| Crystal | Space group | System | Functional | Remark | Overall reaction energy per atom removed [eV] |
|---|---|---|---|---|---|
| AlF3(s) | R-3c | etch reaction AlF3(s) + 2 Hhfac(g) → AlF(hfac)2(g) + 2 HF(g) | rev-vdW-DF2//r²SCAN+rVV10 | only r2SCAN+rVV10 has a lab check's verdict | 2.00 |
| ZrF4(s) | C2/c | etch reaction ZrF4(s) + 4 HCl(g) → ZrCl4(g) + 4 HF(g) | RPBE//r²SCAN+rVV10 | only r2SCAN+rVV10 has a lab check's verdict | 1.34 |
| fluorinated α-Al2O3 (0001) surface with an F coverage of 10.2 nm⁻² | - | reaction Al* + 3 F* + 3 SiBr4(g) → Al vacancy + AlBr3(g) + 3 SiFBr3(g) at a top Al atom (originally bonded to 3 F and 3 O), with surface reconstruction, 1.37 nm² surface cell | RPBE//r²SCAN+rVV10 | r2SCAN+rVV10 missed its lab check on which materials etch; the starting site has a lower form; the surface has many rebuilt forms, and lower ones may exist | 2.07 |
| fluorinated monoclinic HfO2(-111) surface at a F coverage of 18.3 nm⁻² | - | reaction Hf* + 4 F* + 4 NH3(g) → Hf vacancy + Hf(NH2)4(g) + 4 HF(g) at a top Hf atom (originally bonded to already come out onto the surface, 6.3 Å from its site, and has 6 F), with surface reconstruction, 1.31 nm² surface cell | r²SCAN+rVV10 | this method missed its lab check on which materials etch; the surface has many rebuilt forms, and lower ones may exist; the surface is metastable, as it has a lower form | 7.90 |